First-principles data

Task: estimate the DFT-r2SCAN result for hexagonal YKS2 [P6_3/mmc, hexagonal].
Answer: θD from the mean sound velocity 347.4 K

Q: What does DFT-r2SCAN give for WGe [P4/nmm]?
A: The θD from the mean sound velocity is 431.3 K.

Task: estimate the DFT (LDA) result for tetragonal ZnFeTa2 [P4/mmm, tetragonal].
Answer: θD from the mean sound velocity 347.6 K

Q: What does DFT-PBEsol give for orthorhombic CuMoHf6 [Pmmm, orthorhombic] (keeping the Ti6MoCu lattice)?
A: The θD from the mean sound velocity is 301.2 K.

Q: What does SevenNet-0 (machine-learned potential) give for orthorhombic Ga3In2As2Sb3 [Imm2, orthorhombic]?
A: The θD from the mean sound velocity is 190.4 K.

Q: What does SevenNet-l3i5 (machine-learned potential) give for orthorhombic AlMg2 [Pnma, orthorhombic]?
A: The θD from the mean sound velocity is 291.0 K.

Task: estimate the DFT-PBEsol result for tetragonal TiAlNaSe4 [I-4, tetragonal].
Answer: θD from the mean sound velocity 123.3 K

Task: estimate the DFT-PBEsol result for Mg4AuCu2Al [C2/m].
Answer: θD from the mean sound velocity 271.5 K

Q: What does DFT-HSE06 give for TiZnIn2 [P4/mmm]?
A: The θD from the mean sound velocity is 329.7 K.

Task: estimate the vdW-DF result for tetragonal AgAu3 [I4/mmm, tetragonal].
Answer: θD from the mean sound velocity 154.7 K

Task: estimate the DFT-PBEsol result for tetragonal lithium hexafluorotantalate [P4_2/mcm, tetragonal].
Answer: θD from the mean sound velocity 194.8 K

Task: estimate the DFT-PBEsol result for orthorhombic PtCs2As2 [Cmcm, orthorhombic].
Answer: θD from the mean sound velocity 128.1 K